Simulation summary

Within r2SCAN, dilute-limit Sn incorporation in cubic FeCo10B3 in Fm-3m, No. 225 is found to have an E_sol(Sn) of 0.01 eV, a ΔH_sol(Sn) at saturation of 0.01 eV and a ΔV_rel(Sn) of 6.1 Å3.